Calculated properties

We ran MACE-MPA-0 (machine-learned potential) on Nb3 Pt2 V3 (space group R32, no. 155) and found that its Hill shear modulus is 73.75 GPa, its Hill Young's modulus E_H is 197.2 GPa, its stiffness matrix element C11 is 294.4 GPa, its stiffness matrix element C12 is 150.7 GPa, its stiffness matrix element C13 is 160.4 GPa and its stiffness matrix element C33 is 284.8 GPa.
We ran HSE on Cd_{Ca} in Au2 Ca1 Sr2 (space group P4/mbm, no. 127) (1-in-6 replacement) (remark: doubtful: it includes the strain energy of another functional's geometry) and found that its substitution energy is -0.05 eV.